Computed values

compound  symmetry  case  theory  computed band gap [eV]  expt.
NbTaGa  P6₃/mmc  -  vdW-DF-cx  0.0  -
Cd₂TeSSe₄  C2/m  1:1 superlattice  r2SCAN meta-GGA  0.0  -
L10 NiFe  P4/mmm  -  HISS  0.0  -
CrHfC₂  I4₁/amd  -  r2SCAN+rVV10  0.0  -
Co₂AgSn  P4/mmm  -  HSE06 hybrid DFT  0.0  -
RbGaAsH  P63mc  -  PBE0  2.4  -
YInN  P3m1  4:4 superlattice  DFT (PBEsol)  0.0  -
CdHgZn4Se2Te4  C222  1 + 1 superlattice  HISS  0.7  -
PdSn  Pnma  -  HSEsol+SOC  0.0  band gap = 0 eV (B31, a metal, no gap)
K₂Au₄AsP  C2  3:3 superlattice  HSE03  1.1  -
AgCu₂I₂Br₂  Cmm2  1:1 superlattice  HSE06 hybrid DFT  0.0  -
MnSeTe  -  two-dimensional structure  DFT-LDA  0.0  -